Crystal & Space group & System & Functional & Remark & Result \\
\hline
5-layer stack of BN in Ab Bc Cb Ac Cb stacking & - & bottom-up stacking notation, uppercase anions & rev-vdW-DF2 & not checked against measurements & lattice constant set equal to that of the freestanding monolayer 2.509 angstrom; layer-layer binding energy per vdW interface 21.26 meV/Å²; ΔV (top vacuum − bottom vacuum) 133.7 mV; out-of-plane 2D polarisation (positive upwards) 1.184 pC/m \\
iridium (Ir) & Fm-3m, cubic & migration of a substitutional Co impurity atom into a neighboring V_Ir, jump distance 2.72 Å, fractional displacement (0, 0.5, 0.5) & GGA-PBEsol & not checked against measurements; the saddle point is unconfirmed & migration barrier 1.62 eV \\